First-principles data

Calculations on the etch step F2(g) → F (on a further Si and a further Si) + F (on the site's own Si), with the surface's Si-Si parted (the first reaction of F2 near the Si-Si dimer bond of (*Si)2(*SiF)SiF; biaxially strained by +2%) on dimerized Si(100)-(2×1) with one terminal Si-F bond per dimer atom (1.23 nm² cell) with r²SCAN+rVV10 yield an outward dipole moment of the cell with the products adsorbed, relative to the unreacted surface of -0.02 e Å.
With RPBE//rev-vdW-DF2, we obtain for the reaction RhO(hfac)* → RhO* + hfac* on Rh(211) (hfac: hexafluoroacetylacetonate) (remark: this method puts whole depositions too far uphill) a reaction energy E_rxn, non-interacting separate adsorbates of -0.01 eV.